DFT results

When MgGaAlSeS2Te in P1 (-1.6% biaxial strain in the (001) plane) is calculated with PET-OMat-S+D3(BJ) (machine-learned potential), the energy relative to the unstrained cell is 1.802 meV/atom and the mean in-plane stress, positive in tension is -0.731 GPa.
When N2S3O2 in C2/c (at 2 GPa) is calculated with HSE06+D3(BJ), the calculated band gap is 2.1 eV.
When monoclinic InAlB2N4 in Pm is calculated with DFT-PBEsol, the hole mass (harmonic mean over directions) is 0.666 m_e, the shear modulus (Hill average) is 125.8 GPa, the Young's modulus (Hill average) is 320.6 GPa, the Poisson's ratio (Hill average) is 0.274 and the longitudinal speed of sound in a polycrystal is 8.928 km/s.
We ran r2SCAN+D3(BJ) on monoclinic La4AsPBr4 in C2/m and found that its volume is 32 Å³/atom.
We ran PET-OMAD-S (machine-learned potential) on monoclinic PtPdIn in C2/m (+5.4% [010]/[001] shear strain) and found that its energy relative to the unstrained cell is 9.602 meV/atom and its shear stress is 3.482 GPa.
When tetragonal LaY4LiS8 in I-4 is calculated with DFT-r2SCAN, the volume is 21 Å³/atom.
We ran DFT-PBEsol on CrMoCo8 in P4/m (remark: doubtful) and found that its elastic constant C13 is 192.0 GPa, its elastic constant C33 is 350.9 GPa, its elastic constant C44 is 178.1 GPa, its largest spin moment on one atom is 1.115 μB, its Poisson's ratio (Hill average) is 0.276 and its longitudinal speed of sound in a polycrystal is 6.492 km/s.
We ran HISS on monoclinic NiPt2B3 in C2/m and found that its volume is 10 Å³/atom.